Computed values

We ran r²SCAN+rVV10//rev-vdW-DF2 on AlHCl2 adsorbed on Co(0001) (remark: the same calculation in rev-vdW-DF2 missed its lab check on binding energies; a bond is so stretched that an adsorbate may be little more than its pieces; some starts fell apart, so it may be short-lived) and found that its ΔG$_{ads}$ (harmonic approximation, 200 °C, 10 Pa) is -0.85 eV, its ΔG$_{ads}$ (harmonic approximation, 300 °C, 10 Pa) is -0.60 eV and its ΔG$_{ads}$ (harmonic approximation, 400 °C, 10 Pa) is -0.36 eV. We ran RPBE//rev-vdW-DF2 on C$_{2}$H$_{4}$(a) → CH$_{2}$CH(a) + H(a) on NiAl(110)-Al/Ni (remark: the reactant is unbound in this method, so this means little) and found that its forward barrier E$_{a}$,fwd, referenced to the adsorbed reactant is 1.09 eV. We ran LAK on r²SCAN geometries on an O atom (bonded to 1 In and 3 Zn; 3.10 Å from the defect) at an O vacancy holding one H (charge +1; as H on metal; the missing O was bonded to 2 In and 2 Zn; nearest metals Zn at 2.2 Å, In at 2.2 Å, Zn at 2.6 Å, Zn at 2.6 Å and In at 2.7 Å) in amorphous 5:1:6 indium-gallium-zinc oxide (remark: such values missed their lab check; a learned potential made the glass) and found that its C_Q(¹⁷O) is -2.41 MHz. When an In atom (with a share of the trapped electrons; neighbours O at 2.21, 2.21, 2.26, 2.30 and 2.37 Å; nearest metal In at 3.22 Å; 1.79 Å from the defect) at an O vacancy (charge 0; the missing O was bonded to 3 In; nearest metals In at 1.7 Å, In at 1.8 Å, In at 2.8 Å, In at 3.3 Å and In at 3.7 Å) in In-Zn-O in the amorphous phase (In:Zn at. ratio 2:1) is calculated with r2SCAN (remark: not checked against measurements; a learned potential made the glass; with the core hole its sign may differ), the In 1s binding energy shift in the initial-state approximation, relative to the In mean in the pristine film is 0.72 eV and the defect-induced initial-state shift in the In 1s binding energy of the same atom is 0.33 eV.